Simulation summary

1. BeO(10-10) with an InGaSb2(100) [zincblende (110)] overlayer: r2SCAN+rVV10 work of separation 0.499 J/m², shortest distance across 2.42 Å, interface dipole 0.253 eV
2. TbVO4(100) with a Nb3Au(111) overlayer: r2SCAN+rVV10 (remark: this method failed a lab check: work of separation) work of separation 2.12 J/m²